Simulation summary

Crystal, Space group, Case, Functional, Remark, Surface energy σ [J/m²]
ordered AlP0.5As0.5, R-3m, "(11-20) surface, t_film = 16.4 Å", PBE, -, 0.8
HgSiN2, P3m1, "(11-20) surface, 4.7 Å film", r2SCAN, doubtful: it includes the strain energy of another functional's geometry, 0.2
TiTaSi4, F222, "(110) surface, t_film = 8.3 Å", PET-OMat-S (machine-learned potential), -, 2.3
Be3Mn, Pm-3m, "(111) surface, 11.2 Å film", PBEsol, -, 2.8